DFT results

Task: estimate the r2SCAN result for VWMn₄ (F4̄3m, No. 216).
Answer: volume magnetization μ_0M 0.17 T and spin polarization at the Fermi level 14 %

Task: estimate the r2SCAN result for Pb₃ZrTi₂O₉ (Cm, No. 8).
Answer: CBM effective mass 1.10 m_e